Computed values

gas-phase reaction GeCl3Br → GeCl2Br + Cl by a collision-limit estimate on ωB97M-V//PBE0-D3(BJ) (remark: not checked against measurements) => log10 of the upper-bound first-order rate constant (s⁻¹) in the high-pressure limit at 200 °C -22.3, log10 of the upper-bound first-order rate constant (s⁻¹) in the high-pressure limit at 300 °C -15.3, log10 of the upper-bound first-order rate constant (s⁻¹) in the high-pressure limit at 400 °C -10.5
gas-phase reaction Ti(NMe2)3(acac) → Ti(NMe2)2(acac) + NMe2, acac: acetylacetonato by a collision-limit estimate on ωB97M-V//PBE0-D3(BJ) (remark: not checked against measurements) => log10 of the upper-bound first-order rate constant (s⁻¹) in the high-pressure limit at 200 °C -8.1, log10 of the upper-bound first-order rate constant (s⁻¹) in the high-pressure limit at 300 °C -3.2, log10 of the upper-bound first-order rate constant (s⁻¹) in the high-pressure limit at 400 °C 0.2
gas-phase reaction NbF4(NH2) → NbF4 + NH2 by a collision-limit estimate on ωB97M-V//PBE0-D3(BJ) (remark: not checked against measurements) => log10 of the upper-bound first-order rate constant (s⁻¹) in the high-pressure limit at 200 °C -18.8, log10 of the upper-bound first-order rate constant (s⁻¹) in the high-pressure limit at 300 °C -12.3, log10 of the upper-bound first-order rate constant (s⁻¹) in the high-pressure limit at 400 °C -7.7
the gas-phase reaction BH3(NH3) → BH3 + NH3 by a collision-limit estimate on PBE0-D3(BJ) (remark: not checked against measurements) => log10 of the upper-bound first-order rate constant (s⁻¹) in the high-pressure limit at 200 °C 3.1, log10 of the upper-bound first-order rate constant (s⁻¹) in the high-pressure limit at 300 °C 5.6, log10 of the upper-bound first-order rate constant (s⁻¹) in the high-pressure limit at 400 °C 7.3
the gas-phase reaction Ge(SMe)4 → Ge(SMe)3 + SMe by a collision-limit estimate on CCSD(T)//PBE0-D3(BJ) (remark: not checked against measurements) => log10 of the upper-bound first-order rate constant (s⁻¹) in the high-pressure limit at 200 °C -13.8, log10 of the upper-bound first-order rate constant (s⁻¹) in the high-pressure limit at 300 °C -7.9, log10 of the upper-bound first-order rate constant (s⁻¹) in the high-pressure limit at 400 °C -3.8
the gas-phase reaction ZnMe(iBu) → ZnMe + iBu by a collision-limit estimate on PBE0-D3(BJ) (remark: not checked against measurements) => log10 of the upper-bound first-order rate constant (s⁻¹) in the high-pressure limit at 200 °C -11.8, log10 of the upper-bound first-order rate constant (s⁻¹) in the high-pressure limit at 300 °C -6.4, log10 of the upper-bound first-order rate constant (s⁻¹) in the high-pressure limit at 400 °C -2.6
gas-phase reaction Ga(tfac) → Ga + tfac, tfac: trifluoroacetylacetonato by a collision-limit estimate on ωB97M-V//PBE0-D3(BJ) (remark: not checked against measurements) => log10 of the upper-bound first-order rate constant (s⁻¹) in the high-pressure limit at 200 °C -29.7, log10 of the upper-bound first-order rate constant (s⁻¹) in the high-pressure limit at 300 °C -21.5, log10 of the upper-bound first-order rate constant (s⁻¹) in the high-pressure limit at 400 °C -15.8
the gas-phase reaction [ZrCl4]2 → 2 ZrCl4 by a collision-limit estimate on CCSD(T)//PBE0-D3(BJ) (remark: not checked against measurements) => log10 of the upper-bound first-order rate constant (s⁻¹) in the high-pressure limit at 200 °C 12.7
gas-phase reaction [AlCl2Br]2 → 2 AlCl2Br by a collision-limit estimate on r2SCAN-D4//PBE0-D3(BJ) (remark: not checked against measurements) => log10 of the upper-bound first-order rate constant (s⁻¹) in the high-pressure limit at 200 °C 5.3, log10 of the upper-bound first-order rate constant (s⁻¹) in the high-pressure limit at 300 °C 7.7, log10 of the upper-bound first-order rate constant (s⁻¹) in the high-pressure limit at 400 °C 9.5
gas-phase reaction SiMe3(OEt) → SiMe3 + OEt by a collision-limit estimate on PBE0-D3(BJ) (remark: not checked against measurements) => log10 of the upper-bound first-order rate constant (s⁻¹) in the high-pressure limit at 200 °C -31.0, log10 of the upper-bound first-order rate constant (s⁻¹) in the high-pressure limit at 300 °C -22.1, log10 of the upper-bound first-order rate constant (s⁻¹) in the high-pressure limit at 400 °C -15.9
gas-phase reaction RhCp(CO)(CNMe) → RhCp(CO) + CNMe, CNMe: methyl isocyanide by a collision-limit estimate on ωB97M-V//PBE0-D3(BJ) (remark: not checked against measurements; a ground state's spin is unsure) => log10 of the upper-bound first-order rate constant (s⁻¹) in the high-pressure limit at 200 °C -6.2, log10 of the upper-bound first-order rate constant (s⁻¹) in the high-pressure limit at 300 °C -2.0, log10 of the upper-bound first-order rate constant (s⁻¹) in the high-pressure limit at 400 °C 0.9
gas-phase reaction WOF4(PH3) → WOF4 + PH3 by a collision-limit estimate on ωB97M(2)//PBE0-D3(BJ) (remark: not checked against measurements) => log10 of the upper-bound first-order rate constant (s⁻¹) in the high-pressure limit at 200 °C 11.0, log10 of the upper-bound first-order rate constant (s⁻¹) in the high-pressure limit at 300 °C 11.9, log10 of the upper-bound first-order rate constant (s⁻¹) in the high-pressure limit at 400 °C 12.5
the gas-phase reaction MnCp(C2Me2)(CO)2 → MnCp(CO)2 + butyne, C2Me2: 2-butyne, butyne: 2-butyne by a collision-limit estimate on PBE0-D3(BJ) (remark: not checked against measurements; a ground state's spin is unsure) => log10 of the upper-bound first-order rate constant (s⁻¹) in the high-pressure limit at 200 °C 8.0, log10 of the upper-bound first-order rate constant (s⁻¹) in the high-pressure limit at 300 °C 10.1, log10 of the upper-bound first-order rate constant (s⁻¹) in the high-pressure limit at 400 °C 11.6
gas-phase reaction AsH2(NCO) → AsH2 + NCO by a collision-limit estimate on CCSD(T)//PBE0-D3(BJ) (remark: not checked against measurements) => log10 of the upper-bound first-order rate constant (s⁻¹) in the high-pressure limit at 200 °C -15.9, log10 of the upper-bound first-order rate constant (s⁻¹) in the high-pressure limit at 300 °C -10.0, log10 of the upper-bound first-order rate constant (s⁻¹) in the high-pressure limit at 400 °C -5.9
gas-phase reaction [GaF3]2 → 2 GaF3 by a collision-limit estimate on ωB97M-V//PBE0-D3(BJ) (remark: not checked against measurements) => log10 of the upper-bound first-order rate constant (s⁻¹) in the high-pressure limit at 200 °C -0.4, log10 of the upper-bound first-order rate constant (s⁻¹) in the high-pressure limit at 300 °C 2.8, log10 of the upper-bound first-order rate constant (s⁻¹) in the high-pressure limit at 400 °C 5.1
gas-phase reaction CdEt2 → CdEt + Et by a collision-limit estimate on ωB97M(2)//PBE0-D3(BJ) (remark: not checked against measurements) => log10 of the upper-bound first-order rate constant (s⁻¹) in the high-pressure limit at 200 °C -6.3, log10 of the upper-bound first-order rate constant (s⁻¹) in the high-pressure limit at 300 °C -1.8, log10 of the upper-bound first-order rate constant (s⁻¹) in the high-pressure limit at 400 °C 1.4
gas-phase reaction Cu(hfac)(CNMe) → Cu(hfac) + CNMe, CNMe: methyl isocyanide, hfac: hexafluoroacetylacetonato by a collision-limit estimate on ωB97M(2)//PBE0-D3(BJ) (remark: not checked against measurements) => log10 of the upper-bound first-order rate constant (s⁻¹) in the high-pressure limit at 200 °C -6.2, log10 of the upper-bound first-order rate constant (s⁻¹) in the high-pressure limit at 300 °C -2.1, log10 of the upper-bound first-order rate constant (s⁻¹) in the high-pressure limit at 400 °C 0.7
gas-phase reaction Ir(allyl)(CO)2 → Ir(allyl)(CO) + CO by a collision-limit estimate on ωB97M(2)//PBE0-D3(BJ) (remark: not checked against measurements) => log10 of the upper-bound first-order rate constant (s⁻¹) in the high-pressure limit at 200 °C -9.1, log10 of the upper-bound first-order rate constant (s⁻¹) in the high-pressure limit at 300 °C -4.3, log10 of the upper-bound first-order rate constant (s⁻¹) in the high-pressure limit at 400 °C -1.0
the gas-phase reaction Zr(MeCp)H3 → Zr(MeCp)H2 + H by a collision-limit estimate on r2SCAN-D4//PBE0-D3(BJ) (remark: not checked against measurements) => log10 of the upper-bound first-order rate constant (s⁻¹) in the high-pressure limit at 200 °C -15.9, log10 of the upper-bound first-order rate constant (s⁻¹) in the high-pressure limit at 300 °C -10.1, log10 of the upper-bound first-order rate constant (s⁻¹) in the high-pressure limit at 400 °C -6.0
gas-phase reaction AlMe2(CF3) → AlMe2 + CF3 by a collision-limit estimate on ωB97M(2)//PBE0-D3(BJ) (remark: not checked against measurements) => log10 of the upper-bound first-order rate constant (s⁻¹) in the high-pressure limit at 200 °C -20.6, log10 of the upper-bound first-order rate constant (s⁻¹) in the high-pressure limit at 300 °C -13.9, log10 of the upper-bound first-order rate constant (s⁻¹) in the high-pressure limit at 400 °C -9.2
gas-phase reaction [La(iBu)3]2 → 2 La(iBu)3 by a collision-limit estimate on ωB97M(2)//PBE0-D3(BJ) (remark: not checked against measurements) => log10 of the upper-bound first-order rate constant (s⁻¹) in the high-pressure limit at 200 °C -0.3, log10 of the upper-bound first-order rate constant (s⁻¹) in the high-pressure limit at 300 °C 3.1, log10 of the upper-bound first-order rate constant (s⁻¹) in the high-pressure limit at 400 °C 5.6
gas-phase reaction PdI2 → PdI + I by a collision-limit estimate on r2SCAN-D4//PBE0-D3(BJ) (remark: not checked against measurements) => log10 of the upper-bound first-order rate constant (s⁻¹) in the high-pressure limit at 200 °C -5.4, log10 of the upper-bound first-order rate constant (s⁻¹) in the high-pressure limit at 300 °C -1.7, log10 of the upper-bound first-order rate constant (s⁻¹) in the high-pressure limit at 400 °C 0.9
the gas-phase reaction InMe3(PMe3) → InMe3 + PMe3 by a collision-limit estimate on PBE0-D3(BJ) (remark: not checked against measurements) => log10 of the upper-bound first-order rate constant (s⁻¹) in the high-pressure limit at 200 °C 9.8, log10 of the upper-bound first-order rate constant (s⁻¹) in the high-pressure limit at 300 °C 11.3, log10 of the upper-bound first-order rate constant (s⁻¹) in the high-pressure limit at 400 °C 12.3
gas-phase reaction Pd(allyl)(hfac) → Pd(hfac) + allyl, hfac: hexafluoroacetylacetonato by a collision-limit estimate on ωB97M(2)//PBE0-D3(BJ) (remark: not checked against measurements) => log10 of the upper-bound first-order rate constant (s⁻¹) in the high-pressure limit at 200 °C -14.8, log10 of the upper-bound first-order rate constant (s⁻¹) in the high-pressure limit at 300 °C -8.7, log10 of the upper-bound first-order rate constant (s⁻¹) in the high-pressure limit at 400 °C -4.4
gas-phase reaction Al(acac)3 → Al(acac)2 + acac, acac: acetylacetonato by a collision-limit estimate on ωB97M-V//PBE0-D3(BJ) (remark: not checked against measurements; the program warned about an electronic state) => log10 of the upper-bound first-order rate constant (s⁻¹) in the high-pressure limit at 200 °C -30.6, log10 of the upper-bound first-order rate constant (s⁻¹) in the high-pressure limit at 300 °C -21.5, log10 of the upper-bound first-order rate constant (s⁻¹) in the high-pressure limit at 400 °C -15.1
the gas-phase reaction ZrMeCl3 → ZrCl3 + Me by a collision-limit estimate on ωB97M(2)//PBE0-D3(BJ) (remark: not checked against measurements) => log10 of the upper-bound first-order rate constant (s⁻¹) in the high-pressure limit at 200 °C -14.6, log10 of the upper-bound first-order rate constant (s⁻¹) in the high-pressure limit at 300 °C -9.0, log10 of the upper-bound first-order rate constant (s⁻¹) in the high-pressure limit at 400 °C -5.1
the gas-phase reaction SiF(OMe)3 → SiF(OMe)2 + OMe by a collision-limit estimate on PBE0-D3(BJ) (remark: not checked against measurements) => log10 of the upper-bound first-order rate constant (s⁻¹) in the high-pressure limit at 200 °C -33.9, log10 of the upper-bound first-order rate constant (s⁻¹) in the high-pressure limit at 300 °C -24.5, log10 of the upper-bound first-order rate constant (s⁻¹) in the high-pressure limit at 400 °C -17.9
the gas-phase reaction MoCl4(PMe3)2 → MoCl4(PMe3) + PMe3 by a collision-limit estimate on r2SCAN-D4//PBE0-D3(BJ) (remark: not checked against measurements) => log10 of the upper-bound first-order rate constant (s⁻¹) in the high-pressure limit at 200 °C 4.3, log10 of the upper-bound first-order rate constant (s⁻¹) in the high-pressure limit at 300 °C 6.7, log10 of the upper-bound first-order rate constant (s⁻¹) in the high-pressure limit at 400 °C 8.3
gas-phase reaction BCl2(NHMe) → BCl2 + NHMe by a collision-limit estimate on ωB97M(2)//PBE0-D3(BJ) (remark: not checked against measurements) => log10 of the upper-bound first-order rate constant (s⁻¹) in the high-pressure limit at 200 °C -41.7, log10 of the upper-bound first-order rate constant (s⁻¹) in the high-pressure limit at 300 °C -31.1, log10 of the upper-bound first-order rate constant (s⁻¹) in the high-pressure limit at 400 °C -23.6
gas-phase reaction GaF3(NH3) → GaF3 + NH3 by a collision-limit estimate on r2SCAN-D4//PBE0-D3(BJ) (remark: not checked against measurements) => log10 of the upper-bound first-order rate constant (s⁻¹) in the high-pressure limit at 200 °C -0.1, log10 of the upper-bound first-order rate constant (s⁻¹) in the high-pressure limit at 300 °C 2.9, log10 of the upper-bound first-order rate constant (s⁻¹) in the high-pressure limit at 400 °C 5.0
the gas-phase reaction V(SH)4 → V(SH)3 + SH by a collision-limit estimate on ωB97M(2)//PBE0-D3(BJ) (remark: not checked against measurements) => log10 of the upper-bound first-order rate constant (s⁻¹) in the high-pressure limit at 200 °C -13.1, log10 of the upper-bound first-order rate constant (s⁻¹) in the high-pressure limit at 300 °C -7.6, log10 of the upper-bound first-order rate constant (s⁻¹) in the high-pressure limit at 400 °C -3.7
gas-phase reaction InCl2(NMe2) → InCl(NMe2) + Cl by a collision-limit estimate on r2SCAN-D4//PBE0-D3(BJ) (remark: not checked against measurements) => log10 of the upper-bound first-order rate constant (s⁻¹) in the high-pressure limit at 200 °C -20.5, log10 of the upper-bound first-order rate constant (s⁻¹) in the high-pressure limit at 300 °C -13.7, log10 of the upper-bound first-order rate constant (s⁻¹) in the high-pressure limit at 400 °C -9.0